First-principles data

| Compound | Space group | Case | Theory | Result |
|---|---|---|---|---|
| YPd₄Cu₂Si | R-3m | (0001)-plane biaxial strain: +1.5%, cell clamped out of plane | r2SCAN | calculated band gap 0.00 eV |
| ordered YTe₀.₅S₀.₅ | P6₃/mmc | - | HSE06 | elastic constant C33 139.8 GPa; elastic constant C44 69.60 GPa; Poisson's ratio (Hill average) 0.256; longitudinal speed of sound in a polycrystal 5.017 km/s; transverse speed of sound in a polycrystal 2.872 km/s; elastic Debye temperature 326.8 K |